First-principles data

[HSE06] O vacancy occupied by a single H atom in amorphous In-Ga-Zn-O (In:Ga:Zn = 1:4:1), mean over sites (remark: a learned potential made the glass; not checked against measurements; leaves out levels buried in the valence band, so may be too shallow; some of its traps are shallow in r2SCAN, and may ionise in a larger cell): filled Kohn-Sham defect level relative to the conduction band minimum (charge -1) = -1.22 eV
[r²SCAN with semicore states] amorphous multicomponent oxide with In, Ga and Zn cations in a mole ratio of 3:2:1, In atom (bonded to 6 O at 2.11 to 2.32 Å), defect-free, quenched sample 2 (remark: such values missed their lab check, which had only other elements; a learned potential made the glass): quadrupole coupling C_Q of ¹¹⁵In = 235 MHz
[r²SCAN+rVV10] EtCOOH adsorbed on W(110), with half a layer of O in threefold hollows (2×1), coverage 0.88 per nm², intact (remark: not checked against measurements): adsorption energy (negative if bound) = -1.39 eV
[HSE06 on r²SCAN+rVV10 geometries] a free-standing (100) film of 6 cation layers cut from polar orthorhombic (Pca21) ZrO2, polar axis c, at +1.5% biaxial strain, bare (remark: not checked against measurements; it may have no barrier to the lower form; only metastable; the k-mesh can miss a band edge): ionisation energy (mean of both faces) = 8.13 eV, electron affinity (mean of both faces) = 3.14 eV, theoretical band gap (counting any surface states) = 4.99 eV
[ωB97M-V//ωB97X-D3(BJ)] gas-phase dissociation Mo(NtBu)F⁻ → MoF⁻ + NtBu (remark: not checked against measurements; a ground state's spin is unsure): dissociation energy at 0 K = 5.01 eV
[RPBE//rev-vdW-DF2] CH3N(CH3)CH2C(CH2)O* → CH3N(CH3)CHC(CH2)O* + H* on Cu(111): activation barrier from the adsorbed reactant = 0.67 eV
[ωB97X-D3(BJ)] gaseous InMe(Me-amd)⁺, singlet, cation of: (N,N'-dimethylacetamidinato)(methyl)indium: In-C distance (center to ligand) = 2.088 Å, In-N distance (center to ligand) = 2.112 Å, C-In-N angle = 148 degrees, N-In-N angle = 63 degrees
[optB88-vdW//rev-vdW-DF2] atomic P adlayer on Co(0001), 0.85 nm² cell (remark: not checked against measurements): mean formation energy per adsorbate (14.1 per nm², against PH3(g) and H2(g)) = -1.01 eV, mean formation energy per adsorbate (16.5 per nm², against PH3(g) and H2(g)) = -0.85 eV, mean formation energy per adsorbate (18.8 per nm², against PH3(g) and H2(g)) = -0.75 eV
[rev-vdW-DF2] RhH(PF3)4 adsorbed on the Rh(111) surface precovered with 5.1 × 10^14 P atoms/cm², 1.57 nm² cell (remark: this method missed its lab check on clean surfaces; it binds differently on the clean surface): change in adsorption energy from the clean surface (positive if weaker) = 0.68 eV
[r²SCAN-D4/SMD//B3LYP-D4] Si-H scission by HF (aq., Si(GeH3)(OH)2-H cluster for SiGe), 3 further explicit waters, etchant at 1 mol/L, an alternative to the lowest path found, associative path (remark: this method missed its lab check; a structure keeps a stray imaginary mode): Gibbs energy barrier at 25 °C (largest rise from the reactants or any minimum reached first) = 51.1 kJ/mol
[r²SCAN+rVV10] clean Ru(0001) surface, bis(ethylcyclopentadienyl)ruthenium adsorbed on a full inhibitor layer of thiophene (bound by thiophene → C4H4S*; 2.5 per nm²), less one molecule per cell,, 1.57 nm² cell (remark: not checked against measurements): molecular adsorption energy (negative if bound) = -1.21 eV
[r²SCAN-D4//ωB97X-D3(BJ)] gas-phase dissociation CoEt(CO)3 → Co(CO)3 + C2H5 (remark: not checked against measurements; the double hybrid and the other functionals disagree): bond dissociation energy at 0 K = 1.95 eV
[LAK on r²SCAN geometries] amorphous InGaZnO4 of low density (5.24 g/cm³), Ga atom (neighbours O at 1.83, 1.83 and 1.88 Å; H at 1.59 Å; nearest metal Zn at 3.06 Å; 1.59 Å from the defect) at an O vacancy holding two H (charge 0; as two H on metals; the missing O was bonded to 2 Ga and 2 Zn; nearest metals Ga at 1.8 Å, Zn at 2.1 Å, Ga at 2.7 Å, Zn at 2.7 Å and Zn at 3.6 Å) (remark: such values missed their lab check; a learned potential made the glass; includes a lasting rearrangement of the glass): quadrupole coupling C_Q of ⁷¹Ga = 17.2 MHz, field-gradient asymmetry η = 0.79
[r²SCAN] non-crystalline In-Zn oxide of metal composition In:Zn = 1:2, O atom (bonded to 2 In and 2 Zn; 2.66 Å from the defect) at interstitial H (charge -1; as H on metal; nearest metals Zn at 1.6 Å, In at 2.3 Å, In at 2.5 Å, Zn at 2.8 Å and In at 3.1 Å) (remark: not checked against measurements; a learned potential made the glass; the structure isn't a minimum in HSE06; usually not the lowest form at this charge; includes a lasting rearrangement of the glass; without the cell's charged background, about 0.2 eV higher per unit of positive charge; with the core hole its sign may differ): initial-state O 1s binding-energy shift (relative to its element's mean in the defect-free film) = -0.08 eV, initial-state O 1s binding-energy shift (relative to the same atom without the defect) = -0.11 eV
[CCSD(T)//PBE0-D3(BJ)] gas-phase reaction PH2(tBu) + HF → PH2F + isobutane (remark: not checked against measurements; the barrier from the reactants' complex may be much higher): activation enthalpy at 298 K (one step, from separated reactants) = 271.4 kJ/mol
[r²SCAN on HSE06 geometries] monoclinic hafnium(IV) oxide, Co_Hf defect, charge +2, spin 3/2, about C1 symmetry, nucleus: O with 1 Co at 1.90 Å and 3 Hf at 2.17 to 2.29 Å, 1.9 Å from the atom with the most spin (remark: a lower, rearranged state exists; the ground state is unsure): quadrupole coupling eQVzz/h of ¹⁷O = -5.80 MHz, net spin on the atom (in its Voronoi cell) = -0.043 electrons
[optB86b-vdW on r²SCAN geometries] CuAl2 (copper dialuminide) in I4/mcm, dissolved Pt, rich limits set by the pure elements or spontaneous vacancies, ignoring other compounds (remark: the same calculation in r2SCAN missed its lab check; this route is in doubt): equilibrium activation energy of diffusion by Al vacancies, from its most stable site (Cu-rich) = 2.40 eV, equilibrium activation energy of diffusion by Al vacancies, from its most stable site (Al-rich) = 3.35 eV
[PBE0-D3(BJ)] the gas-phase reaction Ta(tBu)F4 → TaHF4 + Me2C=CH2 (remark: not checked against measurements): activation enthalpy at 298 K (one step) = 133.5 kJ/mol, activation entropy at 298 K and 1 bar (one step) = -16 J/(mol K)
[r²SCAN] GaN (gallium mononitride), Pd_Ga defect, net spin 3 μB at charge 0 and 2 μB at charge -1 (remark: such barriers missed their lab check, and real ones can be far lower): Marcus capture barrier (electron capture at charge 0) = 0.04 eV, classical capture barrier from the configuration-coordinate curves (hole capture at charge -1) = 1.00 eV, Marcus capture barrier (hole capture at charge -1) = 0.86 eV
[LDA on r²SCAN geometries] SiC in P63mc, single Shockley stacking fault (3,1) on (0001), 4H polytype, Zhdanov numbers counted towards the Si face, with 10×10²⁰ free holes per cm³ (remark: not checked against measurements): fault energy = 16.8 mJ/m²
[optB88-vdW//rev-vdW-DF2] HCO(a) → CH(a) + O(a) on the Si-terminated (112) face of the tetragonal polymorph of MoSi2 (remark: the same calculation in rev-vdW-DF2 missed its lab check): activation barrier from the adsorbed reactant = 0.80 eV
[optB88-vdW//rev-vdW-DF2] NH3 adsorbed on Si-terminated Mo5Si3(110) (remark: the same calculation in rev-vdW-DF2 missed its lab check on binding energies): harmonic free energy of adsorption at 10 Pa (200 °C) = 0.23 eV, harmonic free energy of adsorption at 10 Pa (300 °C) = 0.45 eV, harmonic free energy of adsorption at 10 Pa (400 °C) = 0.67 eV
[DD-PBE0 on r²SCAN geometries] one excess Sr atom in hydrogenated a-SiN at 20 at.% H, charge 0, mean over cells' lowest sites (remark: not checked against measurements; the glass is a bond-switching model; the guest binds to a flaw of the glass in some cells): solution energy (against a free Sr atom) = -3.73 eV
[r²SCAN] amorphous multicomponent oxide with In, Ga and Zn cations in a mole ratio of 2:2:1, Zn atom (neighbours O at 1.88, 1.93, 1.95 and 2.12 Å; nearest metal Zn at 2.90 Å), defect-free, quenched sample 2 (remark: not checked against measurements; a learned potential made the glass): initial-state Zn 1s binding-energy shift (relative to its element's mean in the defect-free film) = -0.25 eV